r2SCAN predicts that Mn4CoRu3 (P4/mmm) has a resistivity × MFP, worst axis of 14.9 ×10⁻¹⁶ Ω m² and a spin polarization of the current of 29 %.
r2SCAN gives GaZr5S8 (C2/m) a resistivity × MFP, worst axis of 79.7 ×10⁻¹⁶ Ω m².
r2SCAN gives La12CuIn3 (P4/mmm) a resistivity × MFP, worst axis of 26.7 ×10⁻¹⁶ Ω m² and a spin polarization of the current of -1 %.
r2SCAN gives Hf2Ni6Pt (C2/m) a resistivity × MFP, worst axis of 15.1 ×10⁻¹⁶ Ω m².
r2SCAN predicts that Ag4Au3Ga (Immm) has a resistivity × MFP, worst axis of 11.6 ×10⁻¹⁶ Ω m².
r2SCAN predicts that HfAgSi (P-6m2) has a resistivity × MFP, worst axis of 29.9 ×10⁻¹⁶ Ω m².
r2SCAN predicts that KCuMnSe2S (Cmcm) has a resistivity × MFP, worst axis of 109 ×10⁻¹⁶ Ω m² and a spin polarization of the current of 69 %.
r2SCAN predicts that AuZn3 (P63/mmc) has a resistivity × MFP, worst axis of 20.1 ×10⁻¹⁶ Ω m².
r2SCAN predicts that MgIrSi2 (Cmcm) has a resistivity × MFP, worst axis of 23.3 ×10⁻¹⁶ Ω m².
r2SCAN predicts that HfZr2NbZn8 (R3m) has a resistivity × MFP, worst axis of 47.9 ×10⁻¹⁶ Ω m².
r2SCAN predicts that Nb2VGe6 (C222) has a resistivity × MFP, worst axis of 35.2 ×10⁻¹⁶ Ω m².
r2SCAN predicts that Y3Au2In (P4/mmm) has a resistivity × MFP, worst axis of 17.1 ×10⁻¹⁶ Ω m².
r2SCAN gives Y3Rh2Ge4 (C2/m) a resistivity × MFP, worst axis of 37.8 ×10⁻¹⁶ Ω m².
r2SCAN gives Zr2Pt9Cu (P4/mmm) a resistivity × MFP, worst axis of 16.8 ×10⁻¹⁶ Ω m².
r2SCAN gives CaLa3Ge2 (Pmc21) a resistivity × MFP, worst axis of 108 ×10⁻¹⁶ Ω m² and a spin polarization of the current of 33 %.
r2SCAN predicts that dizirconium carbide (P42/mnm) has a resistivity × MFP, worst axis of 14.9 ×10⁻¹⁶ Ω m².